Calculated properties

zinc metaborate(102) surface (space group I-4) / DFT-r2SCAN / surface energy: 1.22 J m⁻²
MgAs2O6(0001) surface (space group P-31m) / DFT-PBEsol / surface energy: 0.93 J m⁻²
YMg7 (space group Cmcm), (130) surface / DFT-r2SCAN / surface energy: 0.75 J m⁻²
Ti2LaCsO6(110) surface (space group Pm-3m) / r2SCAN+rVV10 / surface energy: 0.89 J m⁻²
AlCuMgLi(103) surface (space group I-4m2) / DFT-r2SCAN / surface energy: 1.05 J m⁻²
Al6KCsO4N4(010) surface (space group C222) / r2SCAN+rVV10 (remark: may be polar) / surface energy: 2.24 J m⁻²
CdZn3O4 (space group P21), (101) surface / DFT-r2SCAN / surface energy: 1.08 J m⁻²
TiZrN2(10-13) surface (space group P63/mmc) / DFT-r2SCAN / surface energy: 2.18 J m⁻²